- Pb₂Cd₂SSe₃ (space group #160): SevenNet-l3i5 (machine-learned potential) elastic constant C44 23.62 GPa, Poisson's ratio (Hill average) 0.340, longitudinal speed of sound in a polycrystal 3.212 km/s, transverse speed of sound in a polycrystal 1.583 km/s, elastic Debye temperature 178.7 K
- BaAuSi (space group #194): PET-OMat-S (machine-learned potential) elastic constant C44 19.74 GPa, Poisson's ratio (Hill average) 0.333, longitudinal speed of sound in a polycrystal 3.307 km/s, transverse speed of sound in a polycrystal 1.656 km/s, elastic Debye temperature 182.9 K
- MgLaZn₂Ga (space group #119): PET-OMat-S (machine-learned potential) elastic constant C44 41.22 GPa, Poisson's ratio (Hill average) 0.306, longitudinal speed of sound in a polycrystal 4.038 km/s, transverse speed of sound in a polycrystal 2.135 km/s, elastic Debye temperature 256.3 K
- Sn2Pb3S3Se2 (space group R-3m): PET-MAD-S 1.6 (machine-learned potential) elastic constant C44 39.70 GPa, Poisson's ratio (Hill average) 0.291, longitudinal speed of sound in a polycrystal 3.555 km/s, transverse speed of sound in a polycrystal 1.931 km/s, elastic Debye temperature 213.6 K
- Zn₅Hg₃S₈ (space group #156): Stillinger-Weber (force field) elastic constant C44 22.09 GPa, Poisson's ratio (Hill average) 0.356, longitudinal speed of sound in a polycrystal 4.651 km/s, transverse speed of sound in a polycrystal 2.200 km/s, elastic Debye temperature 264.3 K
- B₂NP (space group #156): DFT-PBEsol elastic constant C44 166.8 GPa, Poisson's ratio (Hill average) 0.165, Vickers hardness (empirical estimate) 28.81 GPa, longitudinal speed of sound in a polycrystal 12.23 km/s, transverse speed of sound in a polycrystal 7.745 km/s, elastic Debye temperature 1234 K
- Nb₃RuN₄ (space group #164): PET-MAD-S 1.6 (machine-learned potential) elastic constant C44 219.5 GPa, Poisson's ratio (Hill average) 0.250, longitudinal speed of sound in a polycrystal 7.608 km/s, transverse speed of sound in a polycrystal 4.392 km/s, elastic Debye temperature 661.0 K
- LiHg₂TlS₄ (space group #121): optB88-vdW elastic constant C44 19.98 GPa, Poisson's ratio (Hill average) 0.362, longitudinal speed of sound in a polycrystal 3.108 km/s, transverse speed of sound in a polycrystal 1.445 km/s, elastic Debye temperature 164.1 K